MACE-MPA-0+D3(BJ) (machine-learned potential) gives ZnSn3O4 [P4mm] a mean atomic volume of 17.2 Å³ per atom.

PET-MAD-S 1.6 (machine-learned potential) predicts that trigonal ordered HfTa0.5Nb0.5N2 [P3m1] (P3m1-ordered, unlike-pair fraction 10%) has a mean atomic volume of 11.0 Å³ per atom.